{"compound": "hexagonal Cu5Ni4Co", "space_group": "P-6m2", "method": "AM05", "calculated electronic band gap [eV]": 0.0}
{"compound": "trigonal Ge2BiGaSe5", "space_group": "P3m1", "method": "HSE03", "calculated electronic band gap [eV]": 0.4}
{"compound": "tetragonal MgKAs", "space_group": "P4/nmm", "system": "+3% isotropic strain within the (100) plane", "method": "MS2", "calculated electronic band gap [eV]": 1.3}
{"compound": "cubic MoK3Br6", "space_group": "Fm-3m", "system": "in the K3MoCl6 lattice", "method": "DFT-PBE", "calculated electronic band gap [eV]": 1.1}